ZnCd2S2Se (Cmc21) was studied in LDA, where its harmonic mean of the directional hole effective masses equals 0.350 mₑ.
Within mTASK, strontium gold selenide (SrAu2Se2) (C2/c) is found to have a harmonic mean of the directional hole effective masses of 0.955 mₑ.
PbSnGe4Si10 (Amm2) was studied in PBEsol (remark: doubtful: the gap is so narrow that the bands may be inverted), where its harmonic mean of the directional hole effective masses equals 0.137 mₑ.
zirconium sulfide (ZrS2) (P63mc) (under biaxial strain of -0.5% in the (0001) plane) was studied in rev-vdW-DF2, where its harmonic mean of the directional hole effective masses equals 0.748 mₑ, its energy difference ΔE with respect to the unstrained lattice equals 0.646 meV/atom and its average in-plane normal stress (+ tensile, − compressive) equals -0.789 GPa.
barium nickel oxide (BaNiO2) (Cmcm) (under biaxial strain of +2.4% in the (100) plane, other dimensions fixed) was studied in AK13 (remark: doubtful), where its harmonic mean of the directional hole effective masses equals 1.930 mₑ.
BiCsSSe (R3m) (under biaxial strain of +0.8% in the (0001) plane) was studied in LDA, where its harmonic mean of the directional hole effective masses equals 0.639 mₑ, its energy difference ΔE with respect to the unstrained lattice equals 0.741 meV/atom and its average in-plane normal stress (+ tensile, − compressive) equals 0.514 GPa.
Within optB88-vdW, magnesium copper indium sulfide (Mg2CuInS4) (I-42m) (remark: doubtful) is found to have a harmonic mean of the directional hole effective masses of 0.665 mₑ.
Within LDA, CCl3F3Sn (C2/m) is found to have a harmonic mean of the directional hole effective masses of 4.008 mₑ.
C6H14Fe2N4O4S2 (P-1) was studied in mTASK (remark: doubtful), where its harmonic mean of the directional hole effective masses equals 6.606 mₑ.
Within SG4, PbSi4O9 (C2) (remark: doubtful) is found to have a harmonic mean of the directional hole effective masses of 2.510 mₑ.
PtRb2BrCl2I (Amm2) was studied in LDA (remark: doubtful), where its harmonic mean of the directional hole effective masses equals 2.906 mₑ.
Within LDA, C5FeO5 (C2/c) (remark: doubtful) is found to have a harmonic mean of the directional hole effective masses of 7.548 mₑ.
Within r²SCAN, rubidium magnesium gold telluride (RbMgAuTe2) (Cmme) (remark: doubtful) is found to have a harmonic mean of the directional hole effective masses of 0.639 mₑ.
Tl2AuI3Br2 (P-1) was studied in r²SCAN, where its harmonic mean of the directional hole effective masses equals 0.241 mₑ.
PN2Cl5 (P1) was studied in rev-vdW-DF2 (remark: doubtful), where its harmonic mean of the directional hole effective masses equals 5.008 mₑ.
Within rVV10, C3H5As3O8 (Cmc21) is found to have a harmonic mean of the directional hole effective masses of 1.962 mₑ.
Within EV93, Ba2CaMoO6 (C2/m) (remark: doubtful) is found to have a harmonic mean of the directional hole effective masses of 4.536 mₑ.
Within LAK, indium tin oxide (InSnO3) (P-31m) is found to have a harmonic mean of the directional hole effective masses of 0.912 mₑ.
lanthanum yttrium lutetium oxide (LaY2Lu3O9) (Cm) was studied in r²SCAN (remark: doubtful), where its harmonic mean of the directional hole effective masses equals 2.278 mₑ.
CdTiSeO6 (P-31c) (on the lattice of CdTiTeO6) was studied in PBEsol, where its harmonic mean of the directional hole effective masses equals 1.788 mₑ.
CuAg2PO4 (P1) (+1.6% strain along [001], no Poisson relaxation) was studied in r²SCAN, where its harmonic mean of the directional hole effective masses equals 2.681 mₑ, its energy difference ΔE with respect to the unstrained lattice equals 0.600 meV/atom and its σ (uniaxial, tension positive) equals 1.351 GPa.
Within HLE17, spinel In2CdO4 (Fd-3m) (at a pressure of 4 GPa) (remark: doubtful) is found to have a harmonic mean of the directional hole effective masses of 2.865 mₑ.
Within LDA, Li3AsO4 (P-43n) is found to have a harmonic mean of the directional hole effective masses of 1.649 mₑ.
Within LAK, barium zirconium titanium oxide (Ba3ZrTi2O9) (Amm2) (under biaxial strain of -1% in the (001) plane) (remark: doubtful) is found to have a harmonic mean of the directional hole effective masses of 1.378 mₑ.
Within TPSS, VYNO (P4/mmm) (remark: doubtful) is found to have a harmonic mean of the directional hole effective masses of 2.656 mₑ.
Within PBEsol, magnesium titanium oxide (Mg6TiO8) (Fm-3m) (+1% [001] uniaxial strain) is found to have a harmonic mean of the directional hole effective masses of 1.932 mₑ, an energy difference ΔE with respect to the unstrained lattice of 0.613 meV/atom and a σ (uniaxial, tension positive) of 1.935 GPa.
ZrHfGe2O8 (Pm) was studied in PBEsol, where its harmonic mean of the directional hole effective masses equals 2.189 mₑ.
Within r²SCAN, B5P2As2Sb (R3m) is found to have a harmonic mean of the directional hole effective masses of 0.298 mₑ.
wurtz-stannite Cu2MgSiSe4 was studied in PBEsol, where its harmonic mean of the directional hole effective masses equals 0.379 mₑ.
magnesium tin oxide (MgSn3O4) (P4mm) was studied in rev-vdW-DF2, where its harmonic mean of the directional hole effective masses equals 1.514 mₑ.
Within PBEsol, alpha-cristobalite GeO2 (P41212) is found to have a harmonic mean of the directional hole effective masses of 2.706 mₑ.
CI5NS2 (P-1) was studied in LDA (remark: doubtful), where its harmonic mean of the directional hole effective masses equals 4.456 mₑ.